Computed values

## LiMg6GaO8 in Fm-3m
HSE06 results
calculated band gap: 6.31 eV